Calculated properties

compound  functional  remark  segregation energy from the energetically most favorable site in bulk iridium (negative if exothermic) [eV]
Ti diffusion along the Σ3 (111)[1-10] symmetric tilt grain boundary in fcc Ir  RPBE  the same calculation in r2SCAN missed its lab check  -0.12